Calculated properties

formula & symmetry & method & calculated E$_g$^dir [eV] & calculated fundamental gap including spin–orbit effects [eV] \\
\hline
Cs$_2$CaPuO$_6$ & No. 225 & r²SCAN & 0.64 & 0.30 \\